Calculated properties

| compound | system | theory | remark | result |
|---|---|---|---|---|
| gas-phase reaction CoCp(CO)2 + Si(CH3)(OSiH3)3 → Co(CH3)(CO)2 + Si(OSiH3)3(cyclo[CHCHCHCHCH]) | second reactant: a molecular model of a methyl; surface modeled: a low-k organosilicate | PBE0-D3(BJ)//ωB97X-D3(BJ) | not checked against measurements | enthalpy of activation at 298 K (triplet pathway, from separated reactants) 237.9 kJ mol⁻¹ |
| gas-phase reaction SiH3(NsBu2) + H2O → SiH3(OH) + HNsBu2 | - | ωB97M(2)//PBE0-D3(BJ) | not checked against measurements; the barrier from the reactants' complex may be much higher | apparent enthalpy barrier of the single step at 298 K, relative to infinitely separated reactants 70.8 kJ mol⁻¹ |
| gas-phase reaction TeEt2 + H2O → TeEt(OH) + C2H6 | - | ωB97M(2)//PBE0-D3(BJ) | not checked against measurements; the barrier from the reactants' complex may be much higher | apparent enthalpy barrier of the single step at 298 K, relative to infinitely separated reactants 267.5 kJ mol⁻¹ |
| gas-phase abstraction Pt(CH3)2(cod) + CH3 → Pt(cyclo[CH2CH2CHCHCH2CHCHCH])(CH3)2 + CH4 | cod: 1,5-cyclooctadiene | ωB97M-V//ωB97X-D3(BJ) | this method missed its lab check on activation energies | enthalpy of activation at 298 K (doublet pathway, from separated reactants) 34.2 kJ mol⁻¹ |
| gas-phase reaction HfCpCl3 + SiF(OH)(OSiH3)2 → Hf(OSiF(OSiH3)2)CpCl2 + HCl | second reactant: a molecular model of a silanol beside a fluoride; surface modeled: silica | PBE0-D3(BJ)//ωB97X-D3(BJ) | not checked against measurements; the saddle lies below the separated products | enthalpy barrier at 298 K with respect to the free reactants on the singlet potential energy surface -9.7 kJ mol⁻¹ |
| gas-phase ligand exchange Ni(CH2CHCH2)Cp + SiH3N(CH3)2 → Ni(N(CH3)2)Cp + SiH3CH2CHCH2 | - | ωB97M-V//ωB97X-D3(BJ) | not checked against measurements | enthalpy of activation at 298 K (triplet pathway, from separated reactants) 106.5 kJ mol⁻¹ |
| gas-phase reaction Si(CH3)3(OCH3) + HOSiH2OSiH2OH → Si(CH3)3(OSiH2OSiH2OH) + CH3OH | second reactant: a molecular model of a pair of neighbouring silanols; surface modeled: silica | PBE0-D3(BJ)//ωB97X-D3(BJ) | not checked against measurements; a proton relay through the neighboring OH wasn't searched, and can be far lower | enthalpy barrier at 298 K with respect to the free reactants on the singlet potential energy surface 86.2 kJ mol⁻¹ |
| gas-phase reaction Si(iBu)Cl3 → SiHCl3 + Me2C=CH2 | - | ωB97M-V//PBE0-D3(BJ) | not checked against measurements | enthalpy of activation, ΔH‡, at T = 298 K for one step 285.4 kJ mol⁻¹; one-step free-energy barrier, ΔG‡, at T = 298 K and p = 1 bar 289 kJ mol⁻¹; one-step free-energy barrier, ΔG‡, at T = 500 K and p = 1 bar 290 kJ mol⁻¹; one-step free-energy barrier, ΔG‡, at T = 700 K and p = 1 bar 292 kJ mol⁻¹ |
| gas-phase reaction AlI3 + HF → AlFI2 + HI | - | ωB97M(2)//PBE0-D3(BJ) | not checked against measurements; the reactants first form a complex; the barrier from the reactants' complex may be much higher | apparent enthalpy barrier of the single step at 298 K, relative to infinitely separated reactants -22.8 kJ mol⁻¹ |
| the gas-phase reaction SiI3OC(CH3)(CHC(CH3)(O)) → CH3CCC(CH3)O + SiI3OH | - | CCSD(T)//PBE0-D3(BJ) | the same calculation in ωB97M-V missed its lab check on main-group barriers | ΔH‡ at 298 K for one step 306.2 kJ mol⁻¹ |
| gas-phase reaction SiMe3(iBu) → SiHMe3 + Me2C=CH2 | - | ωB97M(2)//PBE0-D3(BJ) | not checked against measurements | enthalpy of activation, ΔH‡, at T = 298 K for one step 341.5 kJ mol⁻¹ |
| gas-phase reaction Pt(dmap)2 + H2O → Pt(OH)(dmap) + Hdmap | dmap: 1-dimethylamino-2-propoxo | ωB97M(2)//PBE0-D3(BJ) | not checked against measurements; the saddle lies below the separated products; the barrier from the reactants' complex may be much higher | apparent enthalpy barrier of the single step at 298 K, relative to infinitely separated reactants 95.6 kJ mol⁻¹ |